We ran r2SCAN+D4 on TaGaSi (space group Cmcm, No. 63) and found that its calculated band gap is 0.00 eV.

We ran rev-vdW-DF2 on TiSCl (space group Pmmn, No. 59) and found that its calculated band gap is 0.00 eV.

When MgGa₄Al₇Nb₃O₂₄ (space group Cm, No. 8) is calculated with r²SCAN, the calculated band gap is 1.33 eV.

We ran HSE on Na₂NiC₆ (space group P4/mmm, No. 123) and found that its calculated band gap is 2.98 eV.

We ran r²SCAN on orthorhombic lanthanum pentaphosphate and found that its calculated band gap is 6.02 eV.

When Rb₂Te₂ (space group P6₃/mmc, No. 194) is calculated with r2SCAN+rVV10, the calculated band gap is 1.05 eV.

We ran HSE on AlSbSe3 (space group Cmc21) and found that its calculated band gap is 1.93 eV.

We ran r²SCAN on Zr₆AsS₄ (space group C2/m, No. 12) and found that its calculated band gap is 0.00 eV.